compound, symmetry, case, functional, remark, result
SrPbH₆, #148, -, HSE06, doubtful: it includes the strain energy of another functional's geometry, enthalpy of formation 0.21 eV per atom
Zr₃Ti₃N, #1, at 1.5 GPa, r2SCAN, -, density of electronic states g(E) within roughly 0.2 eV on either side of the Fermi level 0.881 states/eV per atom
BaAgAl6, P4/mmm, -, WC, -, average volume per atom 21.3 Å³ per atom
CuCo₅, #65, -, LDA, -, net spin moment 1.30 μ_B/atom